With PBEsol, we obtain for the band of the symmetric Zr-O stretch of OH bonded to Hf and two Zr (one mode per cell) at the reacting site after the step O-H* + HfCl4 → O-HfCl3* + HCl on hydroxylated monoclinic ZrO2(001), with 7.5 bridging OH per nm² (1.1 nm² cell) (remark: such values missed their lab check in r2SCAN+rVV10; the product may have lower forms; less sure, as it couples to atoms that were held) a harmonic vibrational frequency of 395 cm^-1.